r2SCAN+rVV10 gives the band of the torsion of CH3 bonded to two Rh (one mode per cell) at the reacting site after the step AlMe3 → AlMe2* + Me* on clean Rh(111) (supercell cross-section 1.0 nm²) (remark: such values missed their lab check in r2SCAN+rVV10; the product may have lower forms) a wave number (harmonic) of 302 1/cm and a vibrational wavenumber in the harmonic approximation with hydrogen exchanged for deuterium of 215 1/cm. HSE06 at r2SCAN's lattice predicts that the N_O-C_O associate in o-HfO2 (space group Pca21) (charge +3, at a 3-fold site of O, C1 symmetry, local vibrational mode: the highest of 2, shared by the defect's C and N) (remark: its lab check passed, but had no case like this; the structure may be metastable in r2SCAN) has a wave number within the harmonic approximation of 1583 1/cm. DFT (PBEsol) gives the band of the bend of OH bonded to In and Zr (the higher in wavenumber of 2 such; one mode per cell) at the reacting site before the step O-ZrCl3* + H2O → O-ZrCl2(OH)* + HCl (earlier: ZrCl4 binds at O-H and loses Cl as HCl) on amorphous InGaZnO4 with a surface OH density of 6.9 nm⁻² (supercell cross-section 1.2 nm²) (remark: such values missed their lab check in r2SCAN+rVV10; one small patch, and a learned potential made the glass; other bonds also changed, which the equation doesn't show) a wave number (harmonic) of 1256 1/cm. r2SCAN+rVV10 predicts that a gain peak (mostly the umbrella of CH3 bonded to Al) in the infrared difference spectrum (after less before, reacting groups only, field normal to the surface, 20 cm-1 line width) of the step Hf-O-H* + AlMe3 → Hf-O-AlMe2* + CH4 (earlier: HfCl4 binds at O-H and loses Cl as HCl, then H2O replaces the grafted group's Cl with OH, releasing HCl (three times)) on α-cristobalite SiO2(101) surface with 4.9 single silanol groups per nm² (supercell cross-section 1.6 nm²) (remark: such values missed their lab check in r2SCAN+rVV10; the product may have lower forms) has a wave number (harmonic) of 1213 1/cm. rev-vdW-DF2 predicts that the band of the O-H stretch of weakly hydrogen-bonded OH bonded to two Al (the lower in wavenumber of 2 such; one mode per cell) at the reacting site before the step O-SiMe3* + Al2Me6 → O-Al2Me5* + SiMe4 (earlier: SiMe3(NMe2) binds at O-H and loses NMe2 as HNMe2) on hydroxyl-terminated α-Al2O3(0001) (15.3 μ-OH/nm²) (supercell cross-section 1.4 nm²) (remark: such values missed their lab check in r2SCAN+rVV10) has a wave number (harmonic) of 3719 1/cm. r2SCAN meta-GGA predicts that the V_Si-B_Ge associate in zinc-blende Si0.5Ge0.5 (space group F-43m) (an ordered alloy, charge +1, C3v symmetry, local vibrational mode: the 2nd highest of 4, mostly of atoms other than the defect's B, degenerate, in a phonon gap) (remark: its lab check passed, but had no case like this) has a wave number within the harmonic approximation of 329 1/cm and a harmonic vibrational frequency (64-site supercell, single k-point) of 330 1/cm. DFT (PBEsol) gives the band of the bend of SH bonded to Ge and Hf (the lower in wavenumber of 2 such; one mode per cell) at the reacting site after the step S-H* + HfCl4 → S-HfCl3* + HCl on SH/H-terminated Ge(100)-(2×1) (one of each per dimer, all SH on the same side of the dimer row) (supercell cross-section 1.3 nm²) (remark: the product may have lower forms) a wave number (harmonic) of 518 1/cm. PBEsol at r2SCAN's lattice gives Ca on Ga's site next to N on O's site in beta-Ga2O3 (space group C2/m) (charge +3, at a 6-fold site of Ga and a 3-fold site of O, C1 symmetry, local vibrational mode: the 2nd highest of 2, an asymmetric O-N-O stretch) (remark: its lab check passed, but had no case like this) a wave number within the harmonic approximation of 948 1/cm.